crystal & system & functional & remark & ε$_F$ − ε$_c$ for rigid undoped-host bands at matched electron concentration [eV] & DOS(E$_F$) of the pristine host under equivalent rigid-band electron doping [per eV per cm³] \\
\hline
In$_2$O$_3$ (cubic, Ia-3) with a substitutional P content of 9.5×10²⁰/cm³ (3.12% of In lattice sites) & periodic supercell, dopant charge state q = 0, site next to 6 O, undoped r2SCAN cell parameters, site point group 2, SOC not included & HSE06 on r²SCAN geometries & not checked against measurements & 1.708 & 2.3e+21 \\